Task: estimate the r2SCAN+rVV10 shifted to the HSE06 gap result for C14H14N2O4S in P-1.
Answer: index of refraction at 8° to the a-axis for a wavelength of 589 nm 1.72, principal refractive index at 589 nm (29° from b) 1.90 and refractive index at 35° from [001] at a wavelength of 589 nm 2.05

Task: estimate the r2SCAN result for cubic palladium copper boride (Pd5Cu5B2) in No. 216.
Answer: unscreened Drude plasma energy 3.17 eV, plasmonic FOM (−Re ε/Im ε) at 633 nm 0.40, fraction of incident sunlight absorbed by an opaque specimen 36 %, T_vis of a 10 nm film 24 % and ⟨ε_2^inter⟩ (800–2500 nm) 45

Task: estimate the r2SCAN+U result for orthorhombic magnesium manganese oxide (Mg2MnO3) in No. 71.
Answer: E above hull 22 meV/atom and mass per unit volume 4.24 g cm⁻³

Task: estimate the r2SCAN result for Ti2NbSn in Ama2.
Answer: formation energy from the elements -0.30 eV per atom

Q: What does r2SCAN+rVV10 give for rhombohedral strontium calcium zinc silicide (SrCa2Zn2Si2) in No. 166?
A: The Zn–Si nearest-neighbor distance is 2.42 Å, the Ca–Zn nearest-neighbor distance is 3.11 Å and the Sr–Si nearest-neighbor distance is 3.32 Å.

Q: What does r2SCAN give for tetragonal praseodymium cobalt germanide (PrCoGe3) in No. 107?
A: The EFG V_zz (Co) is -2.68 ×10²¹ V/m², the η_Q(Co) is 0.00, the Co NQCC (absolute value) is 27.2 MHz and the highest nuclear quadrupole resonance frequency of cobalt is 5.82 MHz.

Task: estimate the r2SCAN result for tetragonal PdIn4Ga intermetallic in No. 141.
Answer: electronic density of states at the Fermi level N(E_F) 0.35 per eV per atom

Task: estimate the r2SCAN+rVV10 result for monoclinic C10H10Cl2CoN2O2 in No. 15.
Answer: EFG V_zz (N) -3.58 ×10²¹ V/m², η_Q(N) 0.47, N NQCC (absolute value) 1.77 MHz, highest nuclear quadrupole resonance frequency of nitrogen 1.54 MHz, EFG V_zz (Co) -1.51 ×10²¹ V/m² and η_Q(Co) 0.52